DFT results

Calculations on the (010) surface plane of orthorhombic Zr$_3$AlC (Cmcm) with BEEF-vdW, on RPBE's structures yield a ΔE_CO* (BEEF-vdW) of -3.14 eV.
With r2SCAN, we obtain for Han purple (BaCuSi$_2$O$_6$) (I4$_1$/acd) a theoretical band gap of 1.96 eV.
With r2SCAN, we obtain for triclinic Y$_4$PtO$_4$(PO$_4$)$_3$ (P1) (remark: the magnetic order is undecided) a largest atomic magnetic moment of 0.38 μ_B, a μ$_{0M}$ of 0.04 T and an energy advantage of parallel spin alignment over the best alternative arrangement of -1 meV per magnetic atom.
With r2SCAN, we obtain for orthorhombic Ti$_3$Bi (Cmcm) a largest atomic magnetic moment of 0.78 μ_B, a μ$_{0M}$ of 0.00 T, a magnitude of the spin polarization at the Fermi level of 0.00 % and an energy advantage of parallel spin alignment over the best alternative arrangement of -31 meV per magnetic atom.